Simulation summary

Compound & Symmetry & Case & Method & Elastic strain energy [meV/atom] & avg. in-plane stress (+ = tension) [GPa] \\
\hline
hexagonal ordered Ge1.5Si1.5N4 & P-6 & (0001) in-plane biaxial strain of +2.4% & GGA-PBE & 18.11 & 10.31 \\